Computed values

Sr5Sn2P6 (Pbam), (100) surface, ending in half a plane of Sr over P, from the bulk band edges; r2SCAN+rVV10; valence band maximum below the vacuum level 2.97 eV
CaLaGa$_3$S$_7$ (P2$_1$, No. 4), N$_{\mathrm{S}}$ defect, Wyckoff 2a (0.3, 0.62, 0.73), at the chemical potential limit that most favors the defect; r2SCAN with HSE06 band edges (remark: further charges may be stable); formation energy for E$_F$ in the middle of the band gap 1.02 eV
SrMgN(010) surface (Cmcm, No. 63), Sr termination above N; r2SCAN+rVV10; work function φ 3.05 eV
C$_8$H$_{16}$Mn$_3$N$_6$O$_{16}$(011) surface (P$\bar{1}$, No. 2), H termination above H, OH, OH, OH, ONH, CO and C$_3$H, from the bulk band edges; HSE06; valence band maximum below the vacuum level 5.93 eV